* HfSTe$_3$W, freestanding sheet, at the lattice parameters of WMoSTe$_3$: r2SCAN electronic density of states near the Fermi level (within about 0.2 eV) 0.445 states/eV per atom